Relaxed structures from a DFT study of the aqueous cleavage of the Si-Si bond of Si(OH)F-Si on an edge of a ten-atom cage cut from silicon and capped with H, as on a (100) face (a cluster model of silicon) by HF2⁻ with NH4⁺; 3 further explicit waters, its parts already together

They can include metastable forms and fragments. Learned potentials proposed many of the starting structures.

The reactants' complex (3 F, 26 H, 1 N, 4 O and 10 Si atoms, singlet), relaxed in B3LYP-D4 in a continuum of water:
44
pbc="F F F"
O -0.111 1.892 -0.24
Si -0.75 1.303 1.151
F -1.275 2.587 2.031
Si 0.858 0.175 2.446
Si 1.564 -1.677 1.189
Si -0.271 -3.063 0.717
Si -1.249 -3.766 2.734
Si -1.994 -1.903 3.954
Si -0.155 -0.527 4.443
Si -3.578 -0.715 2.691
Si -2.625 -0.023 0.659
Si -1.893 -1.911 -0.529
F 1.602 -0.764 -3.099
F 3.247 0.721 -2.457
N -0.492 1.107 -2.949
O 0.526 3.271 -4.434
O 2.452 2.295 -0.497
O 3.193 2.718 -4.221
H 0.883 2.069 -0.306
H 2.005 1.087 2.722
H 2.197 -1.21 -0.074
H 2.578 -2.45 1.957
H 0.191 -4.253 -0.056
H -0.255 -4.526 3.542
H -2.396 -4.671 2.445
H -2.624 -2.356 5.229
H 0.827 -1.282 5.27
H -0.597 0.662 5.223
H -4.752 -1.588 2.418
H -4.053 0.471 3.456
H -3.604 0.761 -0.148
H -3.053 -2.813 -0.774
H -1.342 -1.506 -1.849
H 2.37 -0.1 -2.8
H -0.479 1.396 -1.95
H 0.171 0.318 -3.068
H -0.182 1.909 -3.547
H -1.436 0.811 -3.214
H 0.307 3.269 -5.378
H 1.504 3.108 -4.394
H 2.943 2.066 0.307
H 2.783 1.675 -1.196
H 3.262 1.985 -3.561
H 3.703 3.449 -3.842

The products' complex (3 F, 26 H, 1 N, 4 O and 10 Si atoms, singlet), relaxed in B3LYP-D4 in a continuum of water:
44
pbc="F F F"
O -1.433 -1.076 1.635
Si 0.113 -0.422 1.573
F -0.209 0.155 -0.015
Si 0.677 1.762 2.176
Si -1.158 3.157 1.741
Si -1.656 3.389 -0.542
Si 0.234 4.2 -1.665
Si 1.987 2.664 -1.417
Si 2.497 2.444 0.863
Si 1.439 0.648 -2.5
Si -0.847 0.334 -2.949
Si -2.422 1.424 -1.584
F 0.471 -1.046 3.171
F 1.255 -1.445 0.961
N 0.356 -3.305 -1.07
O 0.764 -3.746 3.478
O 1.011 -5.009 1.056
O -2.302 -2.623 -0.448
H -1.086 0.794 -4.35
H 1.053 1.914 3.612
H -2.362 2.643 2.455
H -0.89 4.523 2.279
H -2.745 4.407 -0.651
H -0.076 4.391 -3.111
H 0.632 5.525 -1.11
H 3.202 3.217 -2.09
H 3.624 1.48 1.024
H 2.994 3.769 1.338
H 2.139 0.68 -3.82
H 1.994 -0.52 -1.768
H -1.133 -1.129 -2.939
H -3.007 0.486 -0.592
H -3.547 1.84 -2.476
H -1.644 -1.526 2.466
H 0.494 -3.742 -1.987
H 0.928 -2.457 -1.002
H -0.653 -3.048 -0.943
H 0.64 -3.964 -0.305
H 0.652 -2.775 3.397
H -0.017 -4.048 3.967
H 1.922 -5.338 1.034
H 0.925 -4.546 1.927
H -2.747 -2.07 -1.107
H -2.07 -2.008 0.288

An intermediate (3 F, 26 H, 1 N, 4 O and 10 Si atoms, singlet), relaxed in B3LYP-D4 in a continuum of water:
44
pbc="F F F"
O 2.044 -1.241 -1.647
Si 0.487 -0.583 -1.463
F 0.918 -0.389 0.291
Si -1.402 -1.855 -0.846
Si -3.076 -1.5 -2.451
Si -3.529 0.8 -2.636
Si -4.305 1.558 -0.553
Si -2.648 1.229 1.079
Si -2.21 -1.076 1.214
Si -0.763 2.488 0.459
Si 0.052 1.732 -1.607
Si -1.631 2.064 -3.207
F 5.201 -0.577 0.699
F 0.186 -0.826 -3.172
N 3.008 0.922 1.592
O 1.765 -2.277 2.125
O 2.551 -0.416 4.091
O 3.654 -2.294 0.198
H 2.231 -1.522 -2.555
H -1.112 -3.319 -0.747
H -4.348 -2.18 -2.069
H -2.673 -2.047 -3.777
H -4.597 1.016 -3.658
H -4.655 3.005 -0.638
H -5.545 0.822 -0.174
H -3.159 1.716 2.396
H -3.487 -1.755 1.584
H -1.243 -1.346 2.313
H 0.282 2.398 1.517
H -1.18 3.919 0.383
H 1.262 2.525 -1.985
H -2.044 3.497 -3.272
H -1.158 1.687 -4.569
H 2.04 -1.709 2.877
H 3.048 -2.377 0.985
H 3.909 0.538 1.247
H 2.236 0.55 1.008
H 2.861 0.598 2.569
H 3.017 1.945 1.554
H 1.264 -1.671 1.543
H 1.855 -0.126 4.701
H 3.316 -0.615 4.655
H 3.063 -1.928 -0.52
H 4.514 -1.379 0.466

An intermediate (3 F, 26 H, 1 N, 4 O and 10 Si atoms, singlet), relaxed in B3LYP-D4 in a continuum of water:
44
pbc="F F F"
O 1.788 -0.73 -0.714
Si 1.071 -2.16 -0.463
F 1.712 -3.211 -1.513
Si -1.252 -2.276 -0.486
Si -2.016 -2.041 -2.702
Si -2.93 0.059 -3.198
Si -4.481 0.541 -1.506
Si -3.304 1.028 0.462
Si -2.177 -0.901 1.193
Si -1.753 2.736 0.031
Si -0.032 1.856 -1.31
Si -1.244 1.691 -3.32
F 3.789 2.306 1.11
F 1.644 -2.736 0.948
N 1.343 1.316 2.053
O 4.686 -1.246 2.488
O 4.225 0.136 0.244
O 2.035 -1.153 3.273
H 1.197 0.1 -0.876
H -1.49 -3.694 -0.081
H -3.052 -3.096 -2.893
H -0.882 -2.368 -3.611
H -3.648 -0.088 -4.501
H -5.306 1.723 -1.89
H -5.415 -0.606 -1.313
H -4.271 1.385 1.543
H -3.128 -1.776 1.936
H -1.086 -0.542 2.143
H -1.241 3.175 1.369
H -2.524 3.908 -0.494
H 0.732 3.133 -1.606
H -1.919 2.944 -3.788
H -0.372 1.275 -4.463
H 4.002 1.347 0.707
H 3.78 -1.276 2.874
H 0.864 1.123 1.16
H 2.227 1.817 1.841
H 0.737 1.898 2.641
H 1.555 0.416 2.539
H 4.943 -2.173 2.367
H 3.375 -0.207 -0.123
H 4.428 -0.435 1.039
H 1.729 -1.341 4.175
H 1.663 -1.858 2.716
